NiAl(110) (clean surface), surface Al atom (bonded to 6 Ni and 2 Al, and to O of the adsorbate; 0.2 Å above the adsorbate-free surface's top heavy atom; one of 2 alike) beside intact adsorbed Ti(OMe)4, coverage 1.08 per nm² by r²SCAN on r²SCAN+rVV10 geometries => Bader charge of Al (ground state) 1.84 e, Bader charge of Al (with the core hole, counting its charge) 0.52 e
alpha-Al2O3 (R-3c), interstitial O next to interstitial O, charge 0 by r²SCAN => Bader charge of Al (mean over 2 atoms 3.2 Å from the defect's centre) 2.50 e, Bader charge of O (mean over 2 atoms 3.8 Å from the defect's centre) -1.66 e
RuAl(110) (clean surface), surface Al atom (bonded to 6 Ru and 3 Al, and to F of the adsorbate; level with the adsorbate-free surface's top heavy atom) beside reacted ClF3 (split into Cl (on Al and Ru), F (on Al and Ru) and 2 × F (on Al)), coverage 1.00 per nm² by r²SCAN on r²SCAN+rVV10 geometries (remark: other products may be lower) => Bader charge of Al (ground state) 1.99 e, Bader charge of Al (with the core hole, counting its charge) 0.85 e
clean Al(111), surface Al atom (bonded to 8 Al, and to Si of the adsorbate; level with the adsorbate-free surface's top heavy atom) beside the adsorbed product of the step SiMe3* → SiMe2* + Me* (earlier: SiMe3(NMe2) dissociates at its bond to NMe2), coverage 0.91 per nm² by r²SCAN on r²SCAN+rVV10 geometries (remark: the product may have lower forms) => Bader charge of Al (ground state) 0.45 e, Bader charge of Al (with the core hole, counting its charge) -1.15 e
amorphous Al2O3 sandwiched between two Ru(0001) electrodes, Al atom (bonded to 4 O at 1.74 to 1.90 Å and 1 Ru at 3.08 Å; 2.4 Å into the amorphous Al2O3 from the electrode's outer plane) in a stack by r²SCAN (remark: one small model of the interface; the stack has a lower, rebuilt form) => Bader charge of Al (ground state) 2.54 e, gain of electrons on the atom with a core hole (in the bands within about 1 eV of the Fermi level) 0.04
columbium (Im-3m), vacancy-assisted Al migration, on Nb's site, paired with a vacancy of Nb by r²SCAN => Bader charge of Al (in the lowest state) -0.36 e, magnetic moment of Al (in the lowest state) 0.0 μB, relaxation volume (in the lowest state) -11.1 Å³, shortest Al-Nb distance (in the lowest state) 2.83 Å
gaseous dichloro(methyl)aluminium (AlMeCl2), Al atom (bonded to C and 2 Cl), isolated molecule by r²SCAN on r²SCAN+rVV10 geometries => Bader charge of Al (ground state) 2.29 e, Bader charge of Al (with the core hole, counting its charge) 2.37 e
AlN(10-10) (clean surface), surface Al atom (bonded to 4 N, and to Al of the adsorbate; 1.1 Å below the adsorbate-free surface's top heavy atom) beside intact adsorbed AlCl3, coverage 1.08 per nm² by r²SCAN on r²SCAN+rVV10 geometries (remark: at best metastable, as a reacted form is lower) => Bader charge of Al (ground state) 2.39 e, Bader charge of Al (with the core hole, counting its charge) 2.67 e